Calculated properties

| formula | symmetry | system | functional | GGA-PBEsol atomic volume [Å^3/atom] | E_f (PBEsol) [eV per atom] |
|---|---|---|---|---|---|
| SrNiSb | P-6m2 | compare: mixture | DFT-PBEsol | 24.50 | -0.644 |
| Mg2PdIn2 | P4/mmm | compare: mixture | DFT-PBEsol | 20.18 | -0.345 |
| KNa(NO2)2 | C2/m | compare: mixture | DFT-PBEsol | 15.77 | -0.977 |
| K3Ta(O2)4 | I-42m | compare: mixture | DFT-PBEsol | 14.96 | -1.491 |